Computed values

| Crystal | Case | Theory | Remark | Result |
|---|---|---|---|---|
| α-Ga2O3:Cl (R-3c) with Cl_O on 2.08% of O sites, 1.3×10²¹ cm⁻³ | neutral dopants on a regular lattice, r2SCAN cell of the dopant-free crystal, SOC off | TASK on r2SCAN geometries | not checked against measurements | valence-band shift ΔE_v relative to the undoped crystal, aligned at the host cores -0.019 eV; VBM spectral weight 96 %; Cl-projected weight of the valence-band edge 1.7 %; CBM energy of the doped crystal relative to the pristine CBM, after alignment at the host cores -0.016 eV; Bloch spectral weight of the CB edge 98 %; fraction of the conduction band edge state on chlorine 0.9 % |
| R3m γ-InSe with 2% P_Se (P concentration 3.4×10²⁰ cm⁻³) | bulk, supercell with neutral dopants, site next to 3 In in the lower (−z) half-layer, fixed undoped r2SCAN+rVV10 lattice, Wyckoff site symmetry 3m, spin-orbit coupling omitted | r2SCAN on r2SCAN+rVV10 geometries | not checked against measurements; another form is close in energy, and other methods may prefer it | valence-band shift ΔE_v relative to the undoped crystal, aligned at the host cores 0.090 eV; VBM spectral weight 92 %; P-projected weight of the valence-band edge 6.5 %; CBM energy of the doped crystal relative to the pristine CBM, after alignment at the host cores 0.037 eV; Bloch spectral weight of the CB edge 99 %; fraction of the conduction band edge state on phosphorus 0.8 % |
| selenium-doped 2H-MoS2 (P63/mmc) at a doping level of 7.7×10²⁰ atoms/cm³ (2.08% S-site substitution) | layered bulk, neutral dopants in a periodic supercell, undoped r2SCAN+rVV10 lattice parameters, without SOC | HSE06 on r2SCAN+rVV10 geometries | not checked against measurements | valence-band shift ΔE_v relative to the undoped crystal, aligned at the host cores 0.000 eV; VBM spectral weight 100 %; Se-projected weight of the valence-band edge 0.5 %; CBM energy of the doped crystal relative to the pristine CBM, after alignment at the host cores -0.012 eV; Bloch spectral weight of the CB edge 97 %; fraction of the conduction band edge state on selenium 1.3 % |
| P63mc GaN containing 1.2×10²¹ cm⁻³ of Sb_N substitutional defects (2.78% of N sites) | neutral dopants on a regular lattice, r2SCAN cell of the dopant-free crystal, SOC off | LAK on r2SCAN geometries | not checked against measurements | valence-band shift ΔE_v relative to the undoped crystal, aligned at the host cores -0.152 eV; VBM spectral weight 77 %; Sb-projected weight of the valence-band edge 1.6 %; CBM energy of the doped crystal relative to the pristine CBM, after alignment at the host cores 0.037 eV; Bloch spectral weight of the CB edge 92 %; fraction of the conduction band edge state on antimony 0.9 % |
| InAlP2 in space group P-4m2 doped to 6.8×10²⁰ cm⁻³ with C on the P sublattice (3.12% of sites) | ordered alloy phase, periodic dopants in the neutral charge state, undoped r2SCAN lattice vectors, spin-orbit effects omitted | HSE06 on r2SCAN geometries | not checked against measurements | valence-band shift ΔE_v relative to the undoped crystal, aligned at the host cores 0.092 eV; VBM spectral weight 99 %; C-projected weight of the valence-band edge 2.5 %; CBM energy of the doped crystal relative to the pristine CBM, after alignment at the host cores 0.052 eV; Bloch spectral weight of the CB edge 99 %; fraction of the conduction band edge state on carbon 1.3 % |
| Ti_Ga-substituted α-Ga2O3 (R-3c) at an Ti fraction of 1.56% on the Ga site, 6.5×10²⁰ cm⁻³ | neutral dopants repeated periodically, r2SCAN lattice constants of the undoped host, site symmetry 1, SOC neglected | LAK on r2SCAN geometries | not checked against measurements; another form is close in energy, and other methods may prefer it | valence-band shift ΔE_v relative to the undoped crystal, aligned at the host cores -0.009 eV; VBM spectral weight 99 %; Ti-projected weight of the valence-band edge 0.1 %; minority-minus-majority spin splitting of the valence band maximum (VBM) 0.001 eV; CBM energy of the doped crystal relative to the pristine CBM, after alignment at the host cores 0.051 eV; Bloch spectral weight of the CB edge 98 % |
| MgZnO2 (Pmc21) with Al on 3.12% of the Zn sites (6.6×10²⁰ cm⁻³) | ordered alloy, periodic array of neutral dopants, at the undoped r2SCAN lattice, no spin-orbit coupling | TASK on r2SCAN geometries | not checked against measurements | valence-band shift ΔE_v relative to the undoped crystal, aligned at the host cores -0.001 eV; VBM spectral weight 92 %; Al-projected weight of the valence-band edge 0.0 %; CBM energy of the doped crystal relative to the pristine CBM, after alignment at the host cores -0.058 eV; Bloch spectral weight of the CB edge 100 %; fraction of the conduction band edge state on aluminum 0.5 % |
| 2H-WS2 (P63/mmc) with Ti on 4.17% of the W sites (7.7×10²⁰ cm⁻³) | bulk layered crystal, periodic array of neutral dopants, at the undoped r2SCAN+rVV10 lattice, no spin-orbit coupling | TASK on r2SCAN+rVV10 geometries | not checked against measurements; its carriers just fill a band of the ordered array, and might be free in a random alloy | valence-band shift ΔE_v relative to the undoped crystal, aligned at the host cores 0.181 eV; VBM spectral weight 88 %; Ti-projected weight of the valence-band edge 5.9 %; CBM energy of the doped crystal relative to the pristine CBM, after alignment at the host cores 0.056 eV; Bloch spectral weight of the CB edge 95 %; fraction of the conduction band edge state on titanium 0.7 % |
| β-Ga2O3 (C2/m) with Re on 4.17% of the Ga sites (1.6×10²¹ cm⁻³) | periodic array of neutral dopants, site beside 6 O, at the undoped r2SCAN lattice, site symmetry m, no spin-orbit coupling | LAK on r2SCAN geometries | not checked against measurements; dopant states pin the Fermi level, so the carrier count is an estimate | valence-band shift ΔE_v relative to the undoped crystal, aligned at the host cores -0.055 eV; VBM spectral weight 97 %; Re-projected weight of the valence-band edge 0.1 %; minority-minus-majority spin splitting of the valence band maximum (VBM) 0.018 eV; CBM energy of the doped crystal relative to the pristine CBM, after alignment at the host cores 0.075 eV; Bloch spectral weight of the CB edge 95 % |
| ZnO (space group P6_3mc) doped with 5.9×10²⁰ cm⁻³ of Sr replacing 1.39% of the Zn atoms | neutral dopants on a regular lattice, r2SCAN cell of the dopant-free crystal, SOC off | TASK on r2SCAN geometries | not checked against measurements | valence-band shift ΔE_v relative to the undoped crystal, aligned at the host cores 0.009 eV; VBM spectral weight 96 %; Sr-projected weight of the valence-band edge 0.1 %; CBM energy of the doped crystal relative to the pristine CBM, after alignment at the host cores 0.050 eV; Bloch spectral weight of the CB edge 97 %; fraction of the conduction band edge state on strontium 0.3 % |
| InP (F-43m) with Al on 3.12% of the In sites (6.1×10²⁰ cm⁻³) | periodic array of neutral dopants, at the undoped r2SCAN+rVV10 lattice, no spin-orbit coupling | LAK on r2SCAN geometries | not checked against measurements | valence-band shift ΔE_v relative to the undoped crystal, aligned at the host cores -0.019 eV; VBM spectral weight 98 %; Al-projected weight of the valence-band edge 0.3 %; CBM energy of the doped crystal relative to the pristine CBM, after alignment at the host cores 0.006 eV; Bloch spectral weight of the CB edge 100 %; fraction of the conduction band edge state on aluminum 0.9 % |
| technetium-doped 2H-MoS2 (P63/mmc) at a doping level of 7.7×10²⁰ atoms/cm³ (4.17% Mo-site substitution) | layered bulk, q = 0 dopants in a periodic supercell, cell fixed at the host r2SCAN+rVV10 lattice, dopant site mm2, spin-orbit coupling not included | r2SCAN on r2SCAN+rVV10 geometries | not checked against measurements; another form is close in energy, and other methods may prefer it | valence-band shift ΔE_v relative to the undoped crystal, aligned at the host cores -0.030 eV; VBM spectral weight 96 %; Tc-projected weight of the valence-band edge 3.9 %; minority-minus-majority spin splitting of the valence band maximum (VBM) 0.046 eV |
| Cd-doped GaAlAs2 (P-4m2, 6.25% of Al sites substituted, 6.8×10²⁰ cm⁻³) | ordered alloy phase, periodic dopants in the neutral charge state, undoped r2SCAN lattice vectors, spin-orbit effects omitted | HSE06 on r2SCAN geometries | not checked against measurements | valence-band shift ΔE_v relative to the undoped crystal, aligned at the host cores 0.142 eV; VBM spectral weight 90 %; Cd-projected weight of the valence-band edge 3.2 %; CBM energy of the doped crystal relative to the pristine CBM, after alignment at the host cores 0.034 eV; Bloch spectral weight of the CB edge 95 %; fraction of the conduction band edge state on cadmium 0.2 % |
| MgZnO2 (Pmc21) with Ga on 6.25% of the Zn sites (1.3×10²¹ cm⁻³) | ordered alloy, periodic array of neutral dopants, at the undoped r2SCAN lattice, no spin-orbit coupling | TASK on r2SCAN geometries | not checked against measurements | valence-band shift ΔE_v relative to the undoped crystal, aligned at the host cores -0.034 eV; VBM spectral weight 91 %; Ga-projected weight of the valence-band edge 0.0 %; CBM energy of the doped crystal relative to the pristine CBM, after alignment at the host cores -0.182 eV; Bloch spectral weight of the CB edge 99 %; fraction of the conduction band edge state on gallium 4.6 % |
| 2H-MoS2 (P63/mmc) with Br on 1.56% of the S sites (5.8×10²⁰ cm⁻³) | bulk layered crystal, periodic array of neutral dopants, at the undoped r2SCAN+rVV10 lattice, site symmetry m, no spin-orbit coupling | TASK on r2SCAN+rVV10 geometries | not checked against measurements; another form is close in energy, and other methods may prefer it | valence-band shift ΔE_v relative to the undoped crystal, aligned at the host cores -0.010 eV; VBM spectral weight 99 %; Br-projected weight of the valence-band edge 0.2 %; minority-minus-majority spin splitting of the valence band maximum (VBM) 0.021 eV; CBM energy of the doped crystal relative to the pristine CBM, after alignment at the host cores -0.020 eV; Bloch spectral weight of the CB edge 70 % |
| anatase TiO2 (I41/amd) doped with Zr on 1.56% of the Ti sites (4.6×10²⁰ cm⁻³) | neutral dopants on a regular lattice, r2SCAN cell of the dopant-free crystal, SOC off | TASK on r2SCAN geometries | not checked against measurements | valence-band shift ΔE_v relative to the undoped crystal, aligned at the host cores -0.005 eV; VBM spectral weight 99 %; Zr-projected weight of the valence-band edge 0.0 %; CBM energy of the doped crystal relative to the pristine CBM, after alignment at the host cores 0.013 eV; Bloch spectral weight of the CB edge 99 %; fraction of the conduction band edge state on zirconium 0.3 % |
| AlAs (F-43m) with Cd on 6.25% of the Al sites (1.4×10²¹ cm⁻³) | periodic array of neutral dopants, at the undoped r2SCAN lattice, no spin-orbit coupling | TASK on r2SCAN geometries | not checked against measurements | valence-band shift ΔE_v relative to the undoped crystal, aligned at the host cores 0.222 eV; VBM spectral weight 81 %; Cd-projected weight of the valence-band edge 6.7 %; CBM energy of the doped crystal relative to the pristine CBM, after alignment at the host cores 0.111 eV; Bloch spectral weight of the CB edge 97 %; fraction of the conduction band edge state on cadmium 3.2 % |
| 0.781 at.% Ti-substituted Ge (Fd-3m, impurity density 3.4×10²⁰ cm⁻³) | periodic charge-neutral doping, pristine r2SCAN lattice constants, SOC not included, using the L-valley conduction band edge | HSE06 on r2SCAN geometries | not checked against measurements | valence-band shift ΔE_v relative to the undoped crystal, aligned at the host cores -0.071 eV; VBM spectral weight 93 %; Ti-projected weight of the valence-band edge 3.4 %; CBM energy of the doped crystal relative to the pristine CBM, after alignment at the host cores 0.032 eV; Bloch spectral weight of the CB edge 94 %; fraction of the conduction band edge state on titanium 0.2 % |
| GaP:Sn (F-43m, [Sn] = 1.5×10²¹ cm⁻³, 6.25% of the Ga sublattice) | neutral dopants on a regular lattice, r2SCAN cell of the dopant-free crystal, SOC off | HSE06 on r2SCAN geometries | not checked against measurements | valence-band shift ΔE_v relative to the undoped crystal, aligned at the host cores -0.072 eV; VBM spectral weight 99 %; Sn-projected weight of the valence-band edge 1.5 %; CBM energy of the doped crystal relative to the pristine CBM, after alignment at the host cores -0.181 eV; Bloch spectral weight of the CB edge 96 %; fraction of the conduction band edge state on tin 10 % |